Computed values

Within HSE06 band edges on the r²SCAN+rVV10 line-up, an MFM capacitor at V = 0 (film: Pca21 Hf0.5Zr0.5O2 (001), both electrodes: Mo (110)) (8 cation planes thick, ordered alloy, bcc Mo strained to fit the film, single domain, polarization counted from cubic fluorite, with Si in place of all the outermost cations at its top interface, polarized away from the top interface) (remark: this method missed its lab check) is found to have an electron barrier (interface that the polarization points away from) of 1.92 eV, an electron barrier (interface that the polarization points toward) of 1.90 eV, a hole barrier (interface that the polarization points away from) of 3.89 eV and a hole barrier (interface that the polarization points toward) of 3.91 eV.
P_Si–P_Si in beta-Si3N4 (charge +1, spin 1/2, about C1 symmetry, nucleus: P with 4 N at 1.68 to 2.08 Å, part of the defect and with the most spin) was studied in DD-PBE0 on HSE06 geometries (remark: this charge is never the stable one), where its net spin on the atom (in its Voronoi cell) equals 0.439 electrons.
Within optB88-vdW//rev-vdW-DF2, CH3CH(C)OH* dissociation into CH3CHC* and OH* on Co(0001) (remark: the same calculation in rev-vdW-DF2 missed its lab check) is found to have an activation barrier from the adsorbed reactant of 0.61 eV.
A missing gallium atom in the gallium-terminated core of the 30° Shockley partial in GaAs (No. 216) (Burgers vector 1/6⟨112⟩, line along ⟨110⟩, glide plane (111), core structure: glide set, with its core atoms paired along the line, one defect per 16.0 Å of line) was studied in r²SCAN (remark: this method missed its lab check in Si; includes the potential of a charged line, which depends on the cell), where its binding energy to the dislocation (positive if they attract, Fermi level 0.18 eV above the valence band) equals 2.21 eV and its binding energy to the dislocation (positive if they attract, Fermi level 0.88 eV above the valence band) equals 0.86 eV.
A Ga atom (bonded to 3 O at 1.86 to 1.90 Å and 1 N at 1.96 Å; bonded to the added N; 0.3 Å into the amorphous InGaZn4O7 from the interface) at an O vacancy with added NH (charge +4; 0.4 Å into the amorphous InGaZn4O7 from the interface) in a stack of a-HfO2/a-InGaZn4O7 stack was studied in PBEsol ΔSCF on HSE06 geometries (remark: atoms' shifts narrowly missed their lab check; one small model of the interface; includes a wider rearrangement of the stack; atoms move off their sites; the passivant doesn't stay bonded at the defect), where its core-level Ga 2p binding-energy shift (relative to the mean line inside the amorphous InGaZn4O7 without the defect) equals 0.33 eV, its initial-state part of the Ga 2p shift (relative to the mean line inside the amorphous InGaZn4O7 without the defect) equals 0.56 eV and its final-state (screening) part of the Ga 2p shift (relative to the mean line inside the amorphous InGaZn4O7 without the defect) equals -0.23 eV.
Within PBEsol, vacancies created by randomly removing V atoms in VSi2 (No. 180) (12.2 per 100 lattice sites, or 37% of the V sites) is found to have a density of states at the Fermi level of 0.45 states/(eV atom).
Within RPBE, the Ti_Ru defect in RuSi (No. 221) (remark: it's magnetic in only some functionals) is found to have a local magnetic moment of the Ti defect atom along the cell's of 0.00 μB.
Within transition-state theory with Eckart tunneling on ωB97M-V//ωB97X-D3(BJ), the gas-phase silylation Rh(C2H4)2(acac) + SiH4 → Rh(C2H4)2(SiH3) + Hacac (Hacac: acetylacetone (enol), acac: acetylacetonate) (remark: not checked against measurements) is found to have a log10 of the rate constant in cm³ molecule⁻¹ s⁻¹ (100 °C, high-pressure limit) of -27.3, a log10 of the rate constant in cm³ molecule⁻¹ s⁻¹ (200 °C, high-pressure limit) of -24.0, a log10 of the rate constant in cm³ molecule⁻¹ s⁻¹ (300 °C, high-pressure limit) of -21.9 and a log10 of the rate constant in cm³ molecule⁻¹ s⁻¹ (400 °C, high-pressure limit) of -20.3.